DFT results

a (10-14)-oriented MgFe2Ti2SnP6O24 surface (space group R3, No. 146) was studied in r2SCAN+U (remark: may be polar), where its surface energy γ equals 0.60 J/m^2. Within r²SCAN, La2Au5Ge3 (space group P4mm) is found to have a crystallographic density Dx of 11.54 g/cm3, an energy above the convex hull of competing phases of 21 meV per atom, an atomisation energy per atom of 4.27 eV atom⁻¹ and a Fermi-level density of states of 0.41 per eV per atom. Within r²SCAN, Ag5Ca2 (space group Ibam, No. 72) is found to have a theoretical band-gap energy of 0.00 eV. a (110)-oriented bixbyite V2O3 surface was studied in r²SCAN, where its surface energy γ equals 1.34 J/m^2.